Computed values

Formula; Symmetry; Functional; Result
AlRh2W; I4/mmm; WC; "density of states within about 0.2 eV of the Fermi level 0.884 states/eV per atom; mean Fermi velocity 2.911 10⁵ m/s"
NiAs-type STi; -; OFR2; "density of states within about 0.2 eV of the Fermi level 0.591 states/eV per atom; mean Fermi velocity 2.665 10⁵ m/s"
AlPbRe; P4/nmm; AM05; density of states within about 0.2 eV of the Fermi level 0.627 states/eV per atom
CuAlSn; F-43m; r²SCAN+rVV10; "density of states within about 0.2 eV of the Fermi level 0.274 states/eV per atom; mean Fermi velocity 10.67 10⁵ m/s; Drude plasma energy (mean over directions) 6.791 eV; resistivity times mean free path, ρλ (mean over directions) 12.13 10⁻¹⁶ Ω m²"